Computed values

crystal & system & functional & remark & frequency of the a-polarised soft phonon [cm^-1] & frequency of the soft mode polarized along b [cm^-1] & frequency of the soft mode polarized along c [cm^-1] & soft-mode fraction of the ionic dielectric constant along a & soft-mode fraction of the ionic dielectric constant along b & relative contribution of the soft mode to the lattice dielectric constant along c \\
\hline
anatase-type TiO2 & (100) film at -3% biaxial strain, space group Imma, the ideal anatase cell's axes & r2SCAN+rVV10 & this method missed its lab check; its symmetry isn't settled; r2SCAN+rVV10 missed a lab check of how strain shifts anatase's soft mode & 166 & 299 & 378 & 0.91 & 0.58 & 0.98 \\
LaScO3 with the perovskite structure & orthorhombic Pnma, fully relaxed, pseudocubic setting with a ≤ b ≤ c & DFT (LDA) & the same calculation in r2SCAN+rVV10 missed its lab check & 142 & 162 & 162 & 0.60 & 0.29 & 0.29 \\
SrSnO3 with the perovskite structure & (001) thin film at a biaxial misfit strain of +1%, Pnma symmetry, a ≤ b in pseudocubic notation & DFT-PBEsol & the same calculation in r2SCAN+rVV10 missed its lab check; r2SCAN+rVV10 missed a lab check of how strain shifts anatase's soft mode & 147 & 147 & 136 & 0.14 & 0.14 & 0.34 \\
perovskite SrHfO3 with 1 Ga and 1 Ta both substituting for Hf per 8 formula units & minimum-energy configuration among those sampled, fully optimized, P-1 symmetry, a ≤ b ≤ c in pseudocubic notation & DFT-PBEsol & the same calculation in r2SCAN+rVV10 missed its lab check & 193 & 241 & 181 & 0.12 & 0.11 & 0.15 \\